According to r²SCAN+rVV10, La₄Al₃O₁₀ in I4/mmm has a formation energy of -3.60 eV atom⁻¹. At the r2SCAN level, Mg₂Pd₅Sn in Pbam shows a B_0 of 136 GPa. At the RPBE level, the (210) surface of HfPtGe in Pnma shows a CO adsorption energy using the revised PBE functional of Hammer, Hansen and Nørskov of -1.013 eV. According to r²SCAN, Reuss's bound at 300 K, Zr₆N₅ in C2/m has a r2SCAN Reuss-averaged bulk modulus at 300 K of 218.0 GPa.